We ran DFT-PBEsol on Zn substituting for Al (site 1 of 5) in Ti3Ru8Al5 (I4mm) (1 in 10) and found that its density of states within about 0.4 eV of the Fermi energy is 0.714 states/eV per atom.

We ran HSE06+D3 on H3SeBr (R3m) and found that its unit-cell edge length a is 5.635 angstrom, its c lattice constant is 9.285 angstrom, its calculated density is 3.159 g cm⁻³, its mean NN distance is 1.659 angstrom and its average nearest-neighbor distance around Se (CN = 3) is 1.513 angstrom.